Q: What does r²SCAN+rVV10 give for SiH3 adsorbed on Si(100)-(2×1), with one Cl on each dimer atom (coverage 0.85 per nm², intact) (remark: a self-trapped state could be lower; the gap nearly closes, so it's sensitive to the cell and method; at best metastable, as a reacted form is lower in r2SCAN+rVV10)?
A: The shortest adsorbate–surface Si–Cl distance is 2.36 angstrom and the largest change in Si-H bond length on adsorption is -0.014 angstrom.